{"formula": "Ni3Co3Sb2", "sg": "No. 99", "xc": "PET-OMat-S (machine-learned potential)", "shear modulus (Hill average) [GPa]": 87.11, "Young's modulus (Hill average) [GPa]": 224.3, "elastic constant C11 [GPa]": 277.1, "elastic constant C12 [GPa]": 125.4, "elastic constant C13 [GPa]": 129.2, "elastic constant C33 [GPa]": 262.8}
{"formula": "MgCd2S3", "sg": "Imm2", "case": "(010) surface, 12.2 Å film", "xc": "HSE06@PBE", "electron affinity [eV]": 4.01}
{"formula": "Ga2In2Se3Te", "sg": "No. 156", "case": "silicon replacing gallium (site 2 of 2), substitution level 1/8", "xc": "PBE+D3(BJ)", "substitution energy [eV]": 1.48}
{"formula": "Al2GaIn2P5(010) slab", "sg": "No. 8", "case": "8.0 Å thick layer", "xc": "DFT-PBEsol", "theoretical smallest direct gap [eV]": 1.558}
{"formula": "B2NAs(010) slab", "sg": "No. 12", "case": "6.6 Å thick layer", "xc": "DFT-r2SCAN", "remark": "doubtful: it includes the strain energy of another functional's geometry", "surface energy [J/m2]": 0.34}
{"formula": "PbGe2", "sg": "No. 187", "xc": "rSCAN", "density of states within about 0.4 eV of the Fermi level [states/eV per atom]": 0.193}
{"formula": "PtRu2", "sg": "No. 71", "xc": "SevenNet-l3i5 (machine-learned potential)", "volume [Å³/atom]": 14.5}
{"formula": "rutile nickel fluoride", "xc": "vdW-DF-cx", "largest spin moment on one atom [μB]": 1.590, "experiment": "ordered moment 2 μB (tetragonal, for Ni, 23 K)"}